Calculated properties

formula, symmetry, system, method, remark, result
Ge, Fd-3m, "P substituting for Ge at the 90° Shockley partial, Burgers vector 1/6⟨112⟩, line along ⟨110⟩, glide plane (111), core structure: glide set, with the single-period reconstruction, one defect per 16.1 Å of line", r²SCAN, -, "shortest interatomic distance from P in the bulk crystal (charge state +1) 2.43 Å; q_Löwdin(P), bulk, defect charge +1 0.07 e"
InP, F-43m, "ordered substitutional alloy with Y occupying 1/8 of the In sites, charge-neutral In7YP8 cell with F-43m symmetry, under [111] uniaxial tensile stress, remaining stresses zero", PBEsol, not checked against measurements; earlier instabilities weren't tested, ideal tensile strength σ_ideal at the first Cauchy stress maximum 10.7 GPa; ε_eng at peak tensile stress 16 %; relative change in theoretical tensile strength σth vs. the pure host -14.8 %